r²SCAN+rVV10 gives CdAs2 [Pna21, No. 33] a mean Bader basin volume (Cd) of 24.8 Å³ and a mean Bader basin volume (As) of 28.2 Å³. r²SCAN+rVV10 gives C16H26N2O7 [P1, No. 1] a mean Bader basin volume (C) of 8.2 Å³, a mean Bader basin volume (H) of 5.2 Å³, a mean Bader basin volume (O) of 16.8 Å³ and a mean Bader basin volume (N) of 12.2 Å³. r2SCAN predicts that Ni9SnSi2 [P4/mmm, No. 123] has a mean Bader basin volume (Ni) of 10.8 Å³, a mean Bader basin volume (Sn) of 14.3 Å³ and a mean Bader basin volume (Si) of 10.9 Å³. r2SCAN gives LaCeCu2O2Se2 [P4mm, No. 99] a mean Bader basin volume (La) of 19.3 Å³, a mean Bader basin volume (Ce) of 18.7 Å³, a mean Bader basin volume (Cu) of 13.7 Å³, a mean Bader basin volume (O) of 12.9 Å³ and a mean Bader basin volume (Se) of 26.1 Å³. r2SCAN predicts that AgGa2O2(AsO4) [C2/c, No. 15] has a mean Bader basin volume (Ag) of 20.1 Å³, a mean Bader basin volume (Ga) of 8.1 Å³, a mean Bader basin volume (As) of 7.8 Å³ and a mean Bader basin volume (O) of 14.9 Å³. r2SCAN gives Rh2AuAl3 [P4/mmm, No. 123] a mean Bader basin volume (Rh) of 22.3 Å³, a mean Bader basin volume (Au) of 23.4 Å³ and a mean Bader basin volume (Al) of 5.7 Å³. r2SCAN gives Ti8TaNb2 [C2/m, No. 12] a mean Bader basin volume (Ti) of 14.1 Å³, a mean Bader basin volume (Ta) of 29.2 Å³ and a mean Bader basin volume (Nb) of 25.5 Å³. r2SCAN gives V5Mo2Cr [Pbam, No. 55] a mean Bader basin volume (V) of 11.7 Å³, a mean Bader basin volume (Mo) of 18.6 Å³ and a mean Bader basin volume (Cr) of 14.1 Å³. r2SCAN gives Ca4GaP [P4/mmm] a mean Bader basin volume (Ca) of 17.3 Å³, a mean Bader basin volume (Ga) of 60.6 Å³ and a mean Bader basin volume (P) of 48.9 Å³. r²SCAN+rVV10 gives CrTaSe4 [P2/m, No. 10] a mean Bader basin volume (Cr) of 10.3 Å³, a mean Bader basin volume (Ta) of 13.0 Å³ and a mean Bader basin volume (Se) of 28.1 Å³. r²SCAN+rVV10 predicts that CsAuSe4 [Cmcm, No. 63] has a mean Bader basin volume (Cs) of 38.5 Å³, a mean Bader basin volume (Au) of 26.8 Å³ and a mean Bader basin volume (Se) of 31.7 Å³. r2SCAN gives HfZr3C3N [R3m, No. 160] a mean Bader basin volume (Hf) of 11.2 Å³, a mean Bader basin volume (Zr) of 11.4 Å³, a mean Bader basin volume (C) of 14.2 Å³ and a mean Bader basin volume (N) of 13.4 Å³. r2SCAN predicts that Y6SbP3Se2 [C2/m, No. 12] has a mean Bader basin volume (Y) of 15.7 Å³, a mean Bader basin volume (Sb) of 38.7 Å³, a mean Bader basin volume (P) of 31.4 Å³ and a mean Bader basin volume (Se) of 32.8 Å³. r2SCAN predicts that MgPd6As2 [C2/m, No. 12] has a mean Bader basin volume (Mg) of 5.4 Å³, a mean Bader basin volume (Pd) of 17.1 Å³ and a mean Bader basin volume (As) of 15.6 Å³. r2SCAN predicts that Y2Ti4Ga3N3 [C2/c, No. 15] has a mean Bader basin volume (Y) of 14.7 Å³, a mean Bader basin volume (Ti) of 10.1 Å³, a mean Bader basin volume (Ga) of 22.2 Å³ and a mean Bader basin volume (N) of 12.5 Å³. r²SCAN+U+rVV10 predicts that TlCoScCl6 [C2, No. 5] has a mean Bader basin volume (Tl) of 32.7 Å³, a mean Bader basin volume (Co) of 10.6 Å³, a mean Bader basin volume (Sc) of 9.6 Å³ and a mean Bader basin volume (Cl) of 31.0 Å³. r2SCAN gives LiN3 [C2/m, No. 12] a mean Bader basin volume (Li) of 3.3 Å³ and a mean Bader basin volume (N) of 13.2 Å³. r2SCAN gives PbMgOsO6 [P312, No. 149] a mean Bader basin volume (Pb) of 19.9 Å³, a mean Bader basin volume (Mg) of 4.5 Å³, a mean Bader basin volume (Os) of 9.0 Å³ and a mean Bader basin volume (O) of 14.1 Å³. r²SCAN+rVV10 gives Ba7Sb4O [C2/m, No. 12] a mean Bader basin volume (Ba) of 32.6 Å³, a mean Bader basin volume (Sb) of 62.3 Å³ and a mean Bader basin volume (O) of 24.1 Å³. r²SCAN+rVV10 predicts that Ba8AuP5 [I-4, No. 82] has a mean Bader basin volume (Ba) of 28.3 Å³, a mean Bader basin volume (Au) of 39.7 Å³ and a mean Bader basin volume (P) of 39.5 Å³. r²SCAN+U gives MnInTaO6 [P42nm, No. 102] a mean Bader basin volume (Mn) of 6.7 Å³, a mean Bader basin volume (In) of 11.2 Å³, a mean Bader basin volume (Ta) of 9.1 Å³ and a mean Bader basin volume (O) of 12.3 Å³. r²SCAN+U gives SrFe(TeO3)2 [C2/c, No. 15] a mean Bader basin volume (Sr) of 18.8 Å³, a mean Bader basin volume (Fe) of 12.3 Å³, a mean Bader basin volume (Te) of 20.8 Å³ and a mean Bader basin volume (O) of 16.9 Å³. r2SCAN predicts that Cr3C2 [Cmcm, No. 63] has a mean Bader basin volume (Cr) of 8.8 Å³ and a mean Bader basin volume (C) of 9.7 Å³. r²SCAN+rVV10 predicts that K3TaPo2Se2 [Fmm2, No. 42] has a mean Bader basin volume (K) of 23.4 Å³, a mean Bader basin volume (Ta) of 18.2 Å³, a mean Bader basin volume (Po) of 57.1 Å³ and a mean Bader basin volume (Se) of 44.5 Å³. r2SCAN gives Rh3Pt5 [Cmmm, No. 65] a mean Bader basin volume (Rh) of 13.5 Å³ and a mean Bader basin volume (Pt) of 15.5 Å³. r2SCAN gives Pb(SH)2 [Pm] a mean Bader basin volume (Pb) of 27.1 Å³, a mean Bader basin volume (H) of 7.0 Å³ and a mean Bader basin volume (S) of 31.0 Å³. r2SCAN predicts that Na4YPu3S8 [R-3m, No. 166] has a mean Bader basin volume (Na) of 9.5 Å³, a mean Bader basin volume (Y) of 14.6 Å³, a mean Bader basin volume (Pu) of 20.4 Å³ and a mean Bader basin volume (S) of 32.9 Å³. r2SCAN gives Ni3Sn [Fm-3m] a mean Bader basin volume (Ni) of 11.7 Å³ and a mean Bader basin volume (Sn) of 15.2 Å³. r²SCAN+rVV10 predicts that Sr2ZnP [Amm2, No. 38] has a mean Bader basin volume (Sr) of 21.3 Å³, a mean Bader basin volume (Zn) of 31.1 Å³ and a mean Bader basin volume (P) of 35.8 Å³. r²SCAN+rVV10 gives C19H11Cl2CuN3OS2 [P-1, No. 2] a mean Bader basin volume (Cl) of 33.4 Å³. r²SCAN+rVV10 predicts that (C8H12N2)(C2H2O4) [P-1, No. 2] has a mean Bader basin volume (C) of 7.9 Å³, a mean Bader basin volume (H) of 5.2 Å³, a mean Bader basin volume (O) of 17.8 Å³ and a mean Bader basin volume (N) of 14.0 Å³. r²SCAN+rVV10 gives Li2PbPaCl8 [P-1, No. 2] a mean Bader basin volume (Li) of 3.7 Å³, a mean Bader basin volume (Pb) of 24.5 Å³, a mean Bader basin volume (Pa) of 19.6 Å³ and a mean Bader basin volume (Cl) of 34.4 Å³.